DFT results

ωB97M-V/SMD//B3LYP-D4 predicts that the aqueous cleavage of the Si-N bond of SiH(OH)2-NHSiH3 (a cluster model of silicon nitride) by H3PO4 (3 further explicit waters, etchant at 1 mol/L, associative path) (remark: this method missed its lab check) has an electronic energy of the reactant complex relative to the separated reactants of -43.3 kJ/mol, an electronic energy of the first transition state relative to the separated reactants (Si-O forms and H transfer) of -32.5 kJ/mol, an electronic energy of the intermediate relative to the separated reactants (adduct) of -78.8 kJ/mol, an electronic energy of the second transition state relative to the separated reactants (Si-N breaks) of -63.6 kJ/mol and an electronic energy of the product complex relative to the separated reactants of -112.3 kJ/mol.